Calculations on an O atom (neighbours Ga at 1.83 Å (which has 4 O), In at 2.16 Å (5 O), In at 2.33 Å (6 O), In at 2.44 Å (5 O); 3.4 Å from the defect) at an O vacancy with one H 2.1 Å away (charge 0; as H on metal; the missing O was bonded to 2 In and 1 Zn; the metals nearest to the vacant site are In at 2.1 Å, In at 2.1 Å, Zn at 2.4 Å, Zn at 3.6 Å and Zn at 3.6 Å) in underdense amorphous InGaZnO4 of density 5.53 g/cm³ with HSE06 on r2SCAN geometries (remark: a learned potential made the glass; the structure isn't a minimum in HSE06; it may ionize in a larger cell; this form is never the stable one in HSE06) yield a s-channel spin population in the atom's projector augmented-wave sphere of 0.005 electrons and an α minus β p-electron population in the atom's PAW sphere of 0.027 electrons.